First-principles data

Crystal  System  Functional  Remark  Near-Fermi-level density of states (DOS, window half-width ≈ 0.4 eV) [states/eV per atom]
vacancy-ordered double perovskite Cl₆Rb₂W  neutral Rb self-interstitial, 36-atom host supercell  PBEsol  doubtful: the average over energy may be far from the value at the Fermi level itself, and can even change the other way  0.777